Simulation summary

Cs2Zn3O4 in Ibam by r2SCAN → phonon cutoff frequency 564 cm^-1, maximum ω_LO(Γ) 555 cm^-1, average phonon frequency 241 cm^-1, θ_D (from mean phonon frequency) 462 K, maximum phonon gap 31 cm^-1, zero-point vibrational energy (ZPVE) 44.7 meV/atom
InSnSbSe in No. 160, electron transport by HSE06 + SOC → thermoelectric power (TEP) at room temperature with doping of 1e+18 per cubic centimetre 27 uV/K, thermoelectric power (TEP) at room temperature with doping of 1e+19 per cubic centimetre 22 uV/K, thermoelectric power (TEP) at room temperature with doping of 1e+20 per cubic centimetre -20 uV/K